Computed values

Task: estimate the HSE06 (our DFT code) result for O on Ta(110).
Answer: O adsorption energy at 1/4 ML coverage -5.29 eV, oxygen adsorption energy for the coverage step from 1/4 to 1/2 ML -4.99 eV, incremental adsorption energy of O from 1/2 to 1 ML coverage -4.02 eV and work-function change Δφ at 1/4 monolayer -0.43 eV

Task: estimate the BEEF-vdW (Quantum ESPRESSO) result for O2 on +4%-strained, adsorbate-free Au(111).
Answer: E_act (O2 diss.) 0.94 eV, reaction energy for dissociative O2 adsorption -0.608 eV and work function prior to adsorption of O2 5.43 eV